* rock-salt MgO(100) deposited on rock-salt NiO(100): r²SCAN+rVV10 with HSE06 band edges valence offset (film less substrate) -1.21 eV, conduction offset (film less substrate) 0.86 eV
* pyrochlore Gd<sub>2</sub>Ti<sub>2</sub>O<sub>7</sub>(100) deposited on orthorhombic CaSO<sub>4</sub>(010): r²SCAN+rVV10 with HSE06 band edges (remark: 4f levels left out) valence offset (film less substrate) 1.70 eV, conduction offset (film less substrate) -2.02 eV
* cubic CuBr(110) deposited on tetragonal InGaP<sub>2</sub>(100) [zincblende (110)]: r²SCAN+rVV10 with HSE06 band edges (remark: not checked against measurements) valence offset (film less substrate) -0.24 eV, conduction offset (film less substrate) 0.17 eV
* Fm-3m PbTe(100) on P42/mmc PtS(101): r²SCAN+rVV10 with HSE06 band edges valence offset (film less substrate) 0.47 eV
* F-43m SiGe(110) on P-4m2 AlInP2(100) [zincblende (110)], fit 3: r²SCAN+rVV10 with HSE06 band edges (remark: this method missed its lab check) valence offset (film less substrate) 0.97 eV, conduction offset (film less substrate) -0.21 eV
* trigonal SrMg<sub>2</sub>As<sub>2</sub>(0001) deposited on cubic GaAs(110): r²SCAN+rVV10 with HSE06 band edges valence offset (film less substrate) -0.56 eV, conduction offset (film less substrate) -0.01 eV
* P21/c La2Si2O7(011) on Pnma LaScO3(100): r²SCAN+rVV10 with HSE06 band edges valence offset (film less substrate) -0.81 eV, conduction offset (film less substrate) 0.30 eV
* tetragonal MgF<sub>2</sub>(100) deposited on cubic Cu<sub>3</sub>NbS<sub>4</sub>(110): r²SCAN+rVV10 with HSE06 band edges valence offset (film less substrate) -5.38 eV, conduction offset (film less substrate) 1.67 eV